At the r2SCAN+rVV10 level, a surface O atom (bonded to 4 Ga; 1.7 Å below the surface's top heavy atom; one of 4 alike) of bare β-Ga₂O₃ (010) surface (remark: the surface is metastable, as it has a lower form) shows a minimum bond distance r_min(O–Ga) of 1.88 Å and a largest bond length d(O–Ga) of 2.17 Å.